Computed values

[r2SCAN+D4] ScSbS3 [R3m], (11-20) facet: surface energy = 0.71 J/m²
[r2SCAN+rVV10] La2ScSi2 [P4/mbm], (201) facet: surface energy = 1.27 J/m²
[r2SCAN meta-GGA] TiCr3Al2C2 [P3m1], (10-11) facet: surface energy = 2.10 J/m²
[RPBE] PrPt2In6Sn [I4/mmm], (116) facet: surface energy = 0.57 J/m²